{"formula": "H3O⁺-assisted hydrolysis of Ga(OH)2(H2O)–AsH2 (a cluster mimicking GaAs) at the Ga–As bond in water", "case": "microsolvated by 4 additional H2O, c(etchant) = 1 mol/L, bond hydrolysis", "xc": "ωB97M-V/SMD//B3LYP-D4", "remark": "this method missed its lab check; the change with temperature is unreliable; the metal has fewer neighbors than in many solids, so may react far more easily than its film; the metal may hold too few waters; ωB97M-V's barriers on metals are below measured ones", "ΔG‡ at 80 °C (maximum rise in G from the reactants or any prior minimum) [kJ mol⁻¹]": 79.2, "log10(k_Eyring/s⁻¹) per bond at 80 °C with 1 mol/L etchant": 1.2, "ΔG‡ at 160 °C (maximum rise in G from the reactants or any prior minimum) [kJ mol⁻¹]": 80.6, "log10(k_Eyring/s⁻¹) per bond at 160 °C with 1 mol/L etchant": 3.2}
{"formula": "gas-phase dissociative ionization e⁻ + W(vinyl)F5 → W(vinyl)F4 + F⁺ + 2 e⁻", "xc": "PBE0-D3(BJ)//ωB97X-D3(BJ)", "remark": "not checked against measurements", "thermochemical threshold E_th(0 K) [eV]": 21.52}
{"formula": "one Hf atom on free-standing graphene with a divacancy whose 4 rim atoms are replaced by N", "case": "where it lands", "xc": "r2SCAN+rVV10", "atoms-in-molecules (AIM) charge on Hf [e]": 1.86, "Hirshfeld magnetic moment of Hf [μB]": 0.89, "spin moment of the whole cell (N↑ − N↓) [μB]": 1, "nearest-neighbor Hf–N distance [angstrom]": 2.09}
{"formula": "amorphous SiO2 with 4.1 OH/nm²", "case": "reaction [C4H12NSi]* + Mo(C6H6)2 → [C4H12NSi]Mo(C6H6)* + C6H6 at a full inhibitor layer of bis(dimethylamino)dimethylsilane (bound by SiMe2(NMe2)2 + H* → SiC4H12N* + C2H7N; 2.1 per nm²), 1.45 nm² surface unit cell, gas-phase pressure of 10 Pa", "xc": "transition-state theory on HSE06-D3(BJ)//r2SCAN+rVV10", "remark": "not checked against measurements; a structure isn't fully relaxed; from a constrained structure, not a true saddle; one patch of a glass that a learned potential made; the slab has a lower form; with estimated vibrations", "lg of the reactive collision probability at the surface at 250 °C": -19.3}
{"formula": "W", "sg": "Im-3m, cubic", "case": "(110) surface, assuming the surface does not reconstruct", "xc": "DFT (PBEsol)", "remark": "not checked against measurements", "E_surf [J m⁻²]": 3.6, "experiment": "W (Im-3m): mean surface energy 2.9 J/m² (crystal-vapor)"}
{"formula": "amorphous InGaZnO4 quenched at 270 K/ps", "case": "O atom (neighbours Ga at 1.82 Å (which has 4 O), In at 2.02 Å (6 O), Zn at 2.06 Å (5 O)), pristine structure from quench run 3, 1 eV line broadening, absolute energy scale set by the measured peak of ZnO", "xc": "r2SCAN with a full core hole", "remark": "not checked against measurements; a learned potential made the glass", "O K-edge σ_abs at peak 1 of 4 [Mb]": 0.98, "cross section at the 2nd of 4 maxima in the O K-edge NEXAFS [Mb]": 0.81, "O K-edge XAS peak height (absolute cross section, 3rd of 4 peaks) [Mb]": 0.68, "photoabsorption cross-section σ at O K-edge peak 4 of 4 [Mb]": 0.38}
{"formula": "gaseous Fe(CO)2(NO)⁻", "case": "singlet, anion of: dicarbonyl(nitrosyl)iron", "xc": "ωB97X-D3(BJ)", "remark": "a ground state's spin is unsure", "Hirshfeld charge of the iron atom [e]": -0.03, "Hirshfeld charge on each CO ligand [e]": -0.28, "Hirshfeld charge on the nitrosyl ligand [e]": -0.41}
{"formula": "the gas-phase reaction HfI(NMe2)3 → Hf(NMe2)3 + I", "xc": "r2SCAN-D4//PBE0-D3(BJ)", "remark": "not checked against measurements", "bond dissociation energy at 298 K (as an enthalpy) [kJ mol⁻¹]": 396.9}
{"formula": "SiH2Cl adsorbed on Mo(110)", "xc": "r2SCAN+rVV10//rev-vdW-DF2", "remark": "the same calculation in rev-vdW-DF2 missed its lab check; some starts fell apart, so it may be short-lived", "E_form (ref. SiH4(g), HCl(g), H2(g)) [eV]": -3.25}
{"formula": "thermal ALD of rhodium films on Rh(111) from the β-diketonate precursor Rh(acac)(CO)2 with (CH3)3CNH2 as the second reactant", "case": "doses: 10 Pa for 2 s then 100 Pa for 10 s, with 5 s purges, acac: acetylacetonate", "xc": "a mean-field microkinetic model on RPBE//rev-vdW-DF2 (worse than guessing on published processes)", "remark": "this model missed its lab check; the model has no sink for the precursor's carbon, so any that stays limits growth; no growth of Rh, with solid C favoured; that may be false, as this functional puts deposition too far uphill", "net Rh growth per cycle at 200 °C [atoms/nm²]": 0.00, "net Rh growth per cycle at 300 °C [atoms/nm²]": 0.00, "net Rh growth per cycle at 400 °C [atoms/nm²]": 0.00}
{"formula": "clean Si0.75Ge0.25(001)-2×1", "case": "band of the rock of SiH2 bonded to Si (mixed with the wag of SiH2 bonded to Si; one mode per cell) at the reacting site after the step Si2H6(g) → Si2H5* + H* (at the two atoms of one dimer (bare Si and bare Si)), 2.4 nm² cell", "xc": "DFT (PBEsol)", "remark": "the product may have lower forms", "harmonic frequency [1/cm]": 501}
{"formula": "Si at the (10-12)[1-210] symmetric tilt grain boundary in hcp Ru", "case": "substituted for Ru, areal solute concentration 2.92 atoms/nm²", "xc": "PBEsol + Landauer transport", "remark": "the same calculation in r2SCAN missed its lab check on pure metals' clean boundaries; may not be converged", "RA_doped − RA_clean [fΩ m²]": 0.016, "resistance-area product [fΩ m²]": 0.560, "average reflection probability R [%]": 49.2, "Landauer G/A [×10¹⁵ S/m²]": 0.8784}
{"formula": "CH2NC(CH2)N(a) → CH2CN(a) + CH2N(a) at the Si-terminated NiSi2(111) surface", "xc": "rev-vdW-DF2", "N-C bond length in the transition state (breaking bond) [angstrom]": 1.93, "abs(ν_imag) at the TS, rigid slab [1/cm]": 205, "total net Bader charge of the adsorbed species in the TS geometry [e]": -1.60, "zero-point vibrational energy correction to the forward reaction barrier [eV]": -0.08}
{"formula": "loss of Br⁻ from CF2Br2 on gas-phase electron attachment to leave neutral CF2Br", "xc": "PBE0-D3(BJ)//ωB97X-D3(BJ)", "remark": "not checked against measurements", "thermochemical threshold E_th(0 K) [eV]": -0.60}
{"formula": "a free-standing (111) film of 5 cation layers cut from non-polar orthorhombic (Pbcn) HfO2", "case": "indexed on a 4.9 × 5.7 × 5.2 Å cell, in-plane lattice relaxed, with areas as cut, bare", "xc": "r2SCAN+rVV10", "remark": "this method missed its lab check; the film left that phase as it relaxed, and what it became depends on the search", "Δd_1,2/d_bulk (cation layers counted from the surface, average of both surfaces) [%]": -6.5, "Δd_2,3/d_bulk (cation layers counted from the surface, average of both surfaces) [%]": -5.8}
{"formula": "clean (100) surface of TiN", "case": "inhibitor layer of butanal (bound by butanal → C4H7O* + ½ H2), slab cell with a surface area of 1.78 nm²", "xc": "r2SCAN+rVV10", "remark": "this method missed its lab check on layers' densities and losses", "reaction energy per additional molecule on increasing the coverage from 4.5 to 5 nm⁻² [eV]": -1.00, "reaction energy per additional molecule on increasing the coverage from 5 to 5.6 nm⁻² [eV]": -1.07, "reaction energy per additional molecule on increasing the coverage from 5.6 to 6.2 nm⁻² [eV]": -0.45}
{"formula": "amorphous phase of In-Ga-Zn-O with 3:2:1 cation stoichiometry", "case": "O atom (neighbours In at 2.07 Å (which has 4 O), In at 2.26 Å (6 O), In at 2.30 Å (5 O), In at 2.33 Å (5 O); 2.94 Å from the defect) at an O vacancy (charge +1; the missing O was bonded to 3 In; nearest metals In at 2.1 Å, In at 2.4 Å, In at 3.2 Å, In at 3.3 Å and Ga at 3.5 Å)", "xc": "HSE06 on r2SCAN geometries", "remark": "a learned potential made the glass; it may ionize in a larger cell; this form is never the stable one in HSE06", "s-orbital spin population in the atom's PAW sphere [electrons]": 0.012, "p contribution to the atom's net spin in its projector augmented-wave (PAW) sphere [electrons]": 0.011}
{"formula": "beta-Ga2O3", "case": "C substitutional on O, O site with Ga coordination number 3 and average bond distance 1.91 Å, supercell moment 0 μB for charge +2, 1 μB for charge +1, metastable atomic arrangement for charge +1", "xc": "HISS", "remark": "one charge is never the lowest (negative U); such values missed their lab check", "vertical emission energy for recombination of a conduction band electron with the defect in charge state +2 [eV]": 0.53, "vertical optical ionization energy, electron to the conduction band, initial charge state +1 [eV]": 3.42}
{"formula": "reaction [Ir(OH)4(H2O)2]⁻(aq) ⇌ [Ir(OH)5(H2O)]²⁻(aq) + H⁺(aq)", "xc": "r2SCAN-D4/SMD//B3LYP-D4 with 12 explicit outer waters", "remark": "the same calculation in ωB97M-V/SMD missed its lab check; the method's mean absolute error on like measurements is 2.6 log units", "pKa value at 25 °C": 9.4}
{"formula": "rock-salt MgO with 2 Be for Mg in 16 formula units", "case": "one quasi-random cell, (111) film at +2% biaxial strain, space group P1, pseudocubic axes a ≤ b ≤ c", "xc": "PBEsol on r2SCAN+rVV10 geometries", "remark": "this method missed its lab check", "electronic contribution to the permittivity along a": 3.20, "b-axis optical permittivity": 3.20, "ε_∞ along c": 3.22}
{"formula": "AuSn", "sg": "P63/mmc, hexagonal", "case": "γ-line for a rigid shift of 1/3[2-1-10] on the (01-11) plane, slip between atomic layers separated by 1.30 Å", "xc": "PBEsol on r2SCAN geometries", "remark": "not checked against measurements", "γ_us (normal and lateral relaxation) [mJ/m²]": 367}
{"formula": "Be-doped rock-salt MgO (1 Be replacing Mg in 16 formula units)", "case": "(111) film clamped to the lattice of NbN, space group Cm, pseudocubic axes a ≤ b ≤ c", "xc": "r2SCAN+rVV10", "remark": "not checked against measurements; includes local shifts around the defects", "site-averaged Mg polar displacement δ_a [angstrom]": 0.018, "mean Mg polar displacement ⟨u_b⟩ [angstrom]": 0.024, "avg. Mg polar shift ∥ c [angstrom]": 0.024, "ionic contribution to the polarization based on formal charges [μC/cm2]": 14.3}
{"formula": "CF3COOH adsorbate on a clean TiO2(101) substrate (anatase phase)", "case": "undissociated, 0.86 molecules/nm²", "xc": "HSE06-D3//r2SCAN+rVV10", "remark": "not checked against measurements", "electronic adsorption energy ΔE_ads, exothermic negative [eV]": -1.25}
{"formula": "amorphous Si3N4 with 4.3 NH2 and 4.3 NH per 100 Å² of surface", "case": "reaction Ru(tmm)(CO)3 → Ru(tmm)(CO)2* + CO (Ru(tmm)(CO)3 = tricarbonyl(trimethylenemethane)ruthenium) at a full inhibitor layer of butyltrihydroxysilane (bound by Si(nBu)(OH)3 + NH2* → SiC4H11O3* + NH3; 3.4 per nm²), less one molecule per cell,, 1.16 nm² surface unit cell, gas-phase pressure of 10 Pa", "xc": "transition-state theory on HSE06-D3(BJ)//r2SCAN+rVV10", "remark": "not checked against measurements; its edge-sharing tetrahedra may be unusually reactive; one patch of a glass that a learned potential made; the reference layer relaxed to a lower form; the slab has a lower form; with estimated vibrations", "log₁₀ of the net reaction rate per surface site (s⁻¹) at 150 °C, side reactions ignored": -20.0, "log₁₀ of the net reaction rate per surface site (s⁻¹) at 250 °C, side reactions ignored": -16.3, "log₁₀ of the net reaction rate per surface site (s⁻¹) at 350 °C, side reactions ignored": -13.7}